First-principles data

Q: What does DFT (r2SCAN) give for orthorhombic Hf4Rh5Ir (Cmmm)?
A: The shear modulus is 45 GPa and the Young's modulus is 125 GPa.

Task: estimate the DFT (r2SCAN) result for tetragonal HfZr2Ni4Sb4 (P-42m).
Answer: shear modulus 68 GPa and Young's modulus 170 GPa

Q: What does r2SCAN+U give for La16Ni7FeIr8O48 (P-1)?
A: The shear modulus is 49 GPa and the Young's modulus is 134 GPa.

Q: What does r2SCAN+rVV10 give for monoclinic Sc4SnTe4 (C2/m)?
A: The shear modulus is 31 GPa and the Young's modulus is 77 GPa.